- amorphous In-Zn-O with In:Zn = 1:1, O atom (bonded to 3 In and 1 Zn; to 2 In and 1 Zn without the defect; 3.54 Å from the defect) at an O vacancy holding one H (charge -1; as H on metal; the missing O was bonded to 1 In and 3 Zn; nearest metals Zn at 2.2 Å, Zn at 2.2 Å, Zn at 2.2 Å, In at 2.3 Å and Zn at 2.7 Å): DFT-r2SCAN (remark: such values missed their lab check; a learned potential made the glass; it may ionize in a larger cell; metals trap two of the electrons, and in HSE06 such forms are almost never as stable as charge +1) ¹⁷O quadrupole coupling constant (C_Q) 2.63 MHz, quadrupolar asymmetry 0.20
- amorphous In-Ga-Zn oxide (In:Ga:Zn = 4:1:1), O atom (bonded to 3 In; 2.88 Å from the defect) at interstitial H (charge +1; as a hydroxyl; nearest metals In at 2.5 Å, Zn at 2.5 Å, In at 2.6 Å, In at 2.8 Å and In at 3.0 Å): DFT-r2SCAN (remark: such values missed their lab check; a learned potential made the glass) ¹⁷O quadrupole coupling constant (C_Q) 5.57 MHz, quadrupolar asymmetry 0.18
- amorphous InGaZnO_x (In/Ga/Zn molar ratio 3/2/1), O atom (bonded to 3 In and 1 Zn at 1.95 to 2.22 Å), undefected host, quenched structure no. 8: DFT-r2SCAN (remark: such values missed their lab check; a learned potential made the glass) ¹⁷O quadrupole coupling constant (C_Q) 2.14 MHz, quadrupolar asymmetry 0.27
- In2O3 with an amorphous structure, O atom (bonded to 3 In; 1.52 Å from the defect) at interstitial H (charge +1; as a hydroxyl; nearest metals In at 2.6 Å, In at 2.7 Å, In at 2.7 Å, In at 2.9 Å and In at 2.9 Å): DFT-r2SCAN (remark: such values missed their lab check; a learned potential made the glass) ¹⁷O quadrupole coupling constant (C_Q) 3.15 MHz, quadrupolar asymmetry 0.38
- amorphous Ga-Zn-O with Ga:Zn = 1:1, O atom (bonded to 2 Ga and 1 Zn; 3.21 Å from the defect) at an O vacancy holding one H (charge -1; as H on metal; the missing O was bonded to 2 Ga and 1 Zn; nearest metals Ga at 1.8 Å, Ga at 1.8 Å, Zn at 2.4 Å, Zn at 3.0 Å and Zn at 3.3 Å): DFT-r2SCAN (remark: such values missed their lab check; a learned potential made the glass; metals trap two of the electrons) ¹⁷O quadrupole coupling constant (C_Q) -3.21 MHz, quadrupolar asymmetry 0.87
- amorphous In-Ga-O with In:Ga = 1:2, O atom (bonded to 1 In and 2 Ga; to 3 Ga without the defect; 1.69 Å from the defect) at an O vacancy with one H 4.3 Å away (charge +1; as H on metal; the missing O was bonded to 1 In and 2 Ga; the metals nearest to the vacant site are Ga at 1.9 Å, In at 2.0 Å, Ga at 2.3 Å, In at 2.9 Å and Ga at 3.5 Å): HSE06 on r2SCAN geometries (remark: such values missed their lab check; a learned potential made the glass) ¹⁷O quadrupole coupling constant (C_Q) 6.00 MHz
- Ga2O3 with an amorphous structure, O atom (bonded to 3 Ga; 3.81 Å from the defect) at an O vacancy (charge 0; the missing O was bonded to 3 Ga; nearest metals Ga at 1.4 Å, Ga at 1.7 Å, Ga at 2.5 Å, Ga at 3.3 Å and Ga at 3.4 Å): DFT-r2SCAN (remark: such values missed their lab check; a learned potential made the glass) ¹⁷O quadrupole coupling constant (C_Q) 5.09 MHz, quadrupolar asymmetry 0.69
- amorphous In-Ga oxide (In:Ga = 1:5), O atom (bonded to 1 In and 2 Ga; 3.88 Å from the defect) at an O vacancy (charge +2; the missing O was bonded to 1 In and 2 Ga; nearest metals Ga at 1.9 Å, In at 2.2 Å, Ga at 2.3 Å, Ga at 3.2 Å and Ga at 3.3 Å): DFT-r2SCAN (remark: such values missed their lab check; a learned potential made the glass) ¹⁷O quadrupole coupling constant (C_Q) 5.36 MHz, quadrupolar asymmetry 0.38
- amorphous InGaZnO_x (In/Ga/Zn molar ratio 1/4/1), O atom (bonded to 1 In, 1 Ga and 1 Zn; 3.01 Å from the defect) at an O vacancy holding one H (charge -1; as H on metal; the missing O was bonded to 3 Ga and 1 Zn; nearest metals Ga at 1.5 Å, Ga at 1.8 Å, Zn at 2.2 Å, Ga at 2.4 Å and Zn at 3.4 Å): DFT-r2SCAN (remark: such values missed their lab check; a learned potential made the glass; it may ionize in a larger cell; metals trap two of the electrons, and in HSE06 such forms are almost never as stable as charge +1) ¹⁷O quadrupole coupling constant (C_Q) 5.24 MHz, quadrupolar asymmetry 0.45
- amorphous In-Ga-Zn oxide (In:Ga:Zn = 1:3:2), O atom (bonded to 2 Ga and 1 Zn; 2.88 Å from the defect) at interstitial H (charge -1; as a hydroxyl; nearest metals Ga at 2.3 Å, Zn at 2.5 Å, Zn at 3.0 Å, In at 3.2 Å and Zn at 3.4 Å): DFT-r2SCAN (remark: such values missed their lab check; a learned potential made the glass; metals trap two of the electrons, and in HSE06 such forms are almost never as stable as charge +1) ¹⁷O quadrupole coupling constant (C_Q) 4.96 MHz, quadrupolar asymmetry 0.15
- amorphous InGaZnO_x (In/Ga/Zn molar ratio 10/1/1), O atom (bonded to 4 In at 2.10 to 2.21 Å), undefected host, quenched structure no. 5: HSE06 on r2SCAN geometries (remark: such values missed their lab check; a learned potential made the glass; the sign means little, as η is near 1) ¹⁷O quadrupole coupling constant (C_Q) -2.37 MHz
- amorphous In-Zn-O with In:Zn = 1:5, O atom (bonded to 1 In and 4 Zn; 3.63 Å from the defect) at an O vacancy holding one H (charge +1; as H on metal; the missing O was bonded to 2 In and 2 Zn; nearest metals Zn at 1.9 Å, In at 2.2 Å, In at 2.4 Å, Zn at 2.7 Å and Zn at 3.6 Å): LAK on r2SCAN geometries (remark: such values missed their lab check; a learned potential made the glass; the sign means little, as η is near 1) ¹⁷O quadrupole coupling constant (C_Q) 2.66 MHz